1. Sb2O2S (Pnnm): OFR2 ΔH_f -0.9 eV/atom
2. TaMo2Mn (Immm): hybrid DFT (HSE06) ΔH_f 0.4 eV/atom
3. TiBC (P63/mmc): hybrid DFT (HSE06) (remark: doubtful: it includes the strain energy of another functional's geometry) ΔH_f -0.6 eV/atom
4. RaAuSeF (P4/nmm): DFT (r2SCAN) ΔH_f -2.0 eV/atom
5. W2RuPt (Cmmm, orthorhombic): PET-OMAD-S (machine-learned potential) ΔH_f -0.1 eV/atom
6. RuPt (P-6m2): DFT (r2SCAN) ΔH_f 0.1 eV/atom
7. Ga3AlP3As (Amm2, orthorhombic): DFT (LDA) ΔH_f -0.4 eV/atom
8. InHf2Ti (P4/mmm, tetragonal): hybrid DFT (HSE06) ΔH_f -0.1 eV/atom
9. Sr6S5Te (C2/m, monoclinic): DFT-PBEsol ΔH_f -2.1 eV/atom
10. Ti2WSi6 (C222, orthorhombic): PET-OMAD-S (machine-learned potential) ΔH_f -0.6 eV/atom
11. Ga2SbBi (I-42d, tetragonal): PET-OMat-S (machine-learned potential) ΔH_f 0.0 eV/atom
12. CaYCu4 (F-43m, cubic): DFT (r2SCAN) ΔH_f -0.1 eV/atom